formula; symmetry; system; functional; surface energy γ [J/m²]
Nb₄Ge₂C; Fd3̄m, no. 227; (210) surface plane; r2SCAN; 2.21
Cr₄Al₃Mg₄BiS₁₆; P2/m, no. 10; (111̄) surface plane; r2SCAN; 0.69
lithium ruthenate; C2/m, no. 12; (101̄) surface plane; r2SCAN; 0.99
Y4Si3; I-43d; (100) surface, another cut; r2SCAN; 1.42